## tantalum heminitride (Ta₂N) (No. 162)
rev-vdW-DF2 results
density of states within about 0.4 eV of the Fermi level: 0.384 states/eV per atom